The band of the O-H stretch of hydrogen-bonded OH bonded to Hf and Si (one mode per cell) at the reacting site after the step O-H* + HfCl4 → O-HfCl3* + HCl on α-quartz SiO2(0001) with 9.7 geminal silanols per nm² (1.4 nm² cell) was studied in rev-vdW-DF2 (remark: such values missed their lab check in r2SCAN+rVV10; the product may have lower forms), where its ω_harm equals 3106 cm-1. Within rev-vdW-DF2, the band of the skeletal bend at C bonded to O and Ru (mixed with the skeletal bend at Ru bonded to six C and N; the higher in wavenumber of 2 such; one mode per cell) at the reacting site after the step Ru(chd)(CO)3 → Ru(chd)(CO)2* + CO (chd = 1,3-cyclohexadiene) on β-Si3N4(0001) with surface densities of 6.0 nm⁻² for NH2 and 6.0 nm⁻² for NH (slab model with a cell area of 1.5 nm²) (remark: such values missed their lab check in r2SCAN+rVV10; the product may have lower forms; less sure, as it couples to atoms that were held) is found to have an ω_harm of 589 cm-1.